palladium monosilicide (#225) by PW91 => D(E) averaged from about 0.2 eV below to about 0.2 eV above EF 0.524 states/eV per atom, mean magnitude of the group velocity on the Fermi surface 9.556 10⁵ m/s, ΔE (vs. P213 phase) 258.9 meV/atom